Calculated properties

tetragonal CsCuK4O2Se (P4/mmm), -0.75% strain applied along the [001] axis
functional: LDA+U
calculated band gap: 1.45 eV

tetragonal HfNNb2 (P4/nmm)
functional: GGA-PBEsol
formation energy: -0.89 eV/atom